Computed values

HSE06 ΔSCF on r2SCAN+rVV10 geometries run on bare amorphous InGaZnO4, surface Zn atom (bonded to 4 O; 1.7 Å below the adsorbate-free surface's top heavy atom) beside reacted ZnEt2 (split into C2H5Zn (on O) and C2H5 (on In)), coverage 0.86 per nm² (remark: its lab check passed, but had no case like this; one small patch, and a learned potential made the glass; other products may be lower) finished: core-level Zn 2p3/2 binding-energy shift (relative to the substrate's own line) = 0.35 eV
PBEsol ΔSCF on r2SCAN+rVV10 geometries run on pristine wurtzite ZnO(10-10), surface Zn atom (bonded to 3 O, and to O of the adsorbate; 0.1 Å below the adsorbate-free surface's top heavy atom) beside the adsorbed product of the step MoO2Cl2 → MoO2Cl* + Cl*, θ = 0.75 nm⁻² (remark: its lab check passed, but had no case like this; the product may have lower forms) finished: core-level Zn 2p3/2 binding-energy shift (relative to the substrate's own line) = 0.20 eV